Simulation summary

single Ag adatom on Au(111) with both in-plane lattice constants reduced by 3%; r2SCAN+rVV10; d(ad–Au), shortest, most stable site 2.72 angstrom; height above the topmost atom of the clean surface at the most stable adsorption site 2.13 angstrom; net Bader charge at the lowest-energy adsorption site 0.29 e; adatom local spin magnetic moment, magnitude, by Hirshfeld analysis at the energetically most favorable site 0.00 μ_B; E_hcp − E_fcc 0.001 eV